With GGA-PBEsol, we obtain for Ti2Ru (P4/mmm) a heat of formation of -0.5 eV/atom. With r²SCAN+D4, we obtain for CaZn4S4Se (R3m) an electron band mass of 0.20 m₀. With vdW-DF3-opt2, we obtain for RbLiAg2Te2 (P-3m1) (remark: without LO-TO splitting) a highest phonon wavenumber at q = 0 (without LO–TO splitting) of 217 cm-1. Calculations on Ba2CdSe2F2 (P-4m2) with LDA yield a bulk modulus B of 58 GPa. With GGA-PBEsol, we obtain for MgHfN2 (R-3m) (at 10 GPa) a computed band-gap energy of 1.1 eV. With GGA-PBEsol, we obtain for Mg2CuGaSe4 (I-42m) (remark: doubtful) an average ε_∞ of 7.349 and an orientationally averaged refractive index in the long-wavelength limit of 2.711. With WC, we obtain for NaTlBa2Br6 (R3) a computed band-gap energy of 4.2 eV. With r²SCAN+rVV10, we obtain for Li2ReBr5Cl (P1) (remark: not the ground state) a frequency of the highest optical mode at Γ in the computed cell of 302.9 cm-1, a highest spin moment of any atom of 2.093 μ_B and an E_mix (ref. Li2ReCl6 and Li2ReBr6, both R-3) of 2.615 meV atom⁻¹. With PET-OMat-S+D3(BJ) (machine-learned potential), we obtain for K2PbSe2O8 (R-3m) (biaxially strained by -0.8% in the (11-20) plane) an atomic volume of 15 Å³ per atom. Calculations on Hf2Zr2CN3 (Pmmm) with OFR2 yield a heat of formation of -1.8 eV/atom. Calculations on WNbCSn (P-3m1) with PET-MAD-S 1.6 (machine-learned potential) yield an elastic tensor component C44 of 88.64 GPa, a Poisson's ratio (Voigt–Reuss–Hill average) of 0.291, an aggregate compressional wave velocity V_P of 4.896 km s⁻¹, a transverse sound velocity v_t of the polycrystalline aggregate of 2.656 km s⁻¹ and a Debye characteristic temperature from elastic data of 355.8 K. With EV93, we obtain for chalcopyrite MgSiAs2 (sheared by +3.6% between the [001] and [100] axes) an average ε_∞ of 8.971 and an orientationally averaged refractive index in the long-wavelength limit of 2.995. Calculations on Hg2Zn4S3Se3 (P3m1) (uniaxially strained by -1% along [0001]) with vdW-DF3-opt2 yield an atomic volume of 23 Å³ per atom. Calculations on ScInPbI6 (P312) with LDA (remark: without LO-TO splitting) yield a highest phonon wavenumber at q = 0 (without LO–TO splitting) of 202 cm-1. Calculations on ordered Ga0.5Al0.5N (P3m1) with GGA-PBEsol yield a computed direct gap E_g,dir of 2.839 eV. Calculations on Au6In (P4/mmm) with SevenNet-l3i5 (machine-learned potential) yield a softest optical mode frequency at q = 0 (negative if unstable) of 27.68 cm-1. Calculations on Pb2BiNbO6 (P4/mmm) with GGA-PBEsol yield a heat of formation of -1.5 eV/atom. With mTASK, we obtain for ordered Sn0.2Si0.8 (Imma) a D(E) averaged from about 0.2 eV below to about 0.2 eV above E_F of 0.051 states/eV per atom. Calculations on CsIrSe2 (R3m) with TM yield a computed band-gap energy of 1.2 eV. Calculations on ordered Sn0.5Si0.5P (I-42d) with r²SCAN (remark: without LO-TO splitting) yield a highest phonon wavenumber at q = 0 (without LO–TO splitting) of 482 cm-1. Calculations on RbKSr2Sb2 (P4mm) with GGA-PBEsol (remark: doubtful) yield an average ε_∞ of 6.257 and an orientationally averaged refractive index in the long-wavelength limit of 2.502. With r²SCAN, we obtain for CaHgSe2 (R-3m) an electron band mass of 0.12 m₀. With r²SCAN, we obtain for CaLa2TiO6 (C2/m) an electron band mass of 1.58 m₀. Calculations on La3LuO6 (P3m1) with GGA-PBEsol yield a softest optical mode frequency at q = 0 (negative if unstable) of 59.09 cm-1, an average ε_∞ of 4.848, an orientationally averaged refractive index in the long-wavelength limit of 2.202 and an optical birefringence (extraordinary minus ordinary) of -0.023.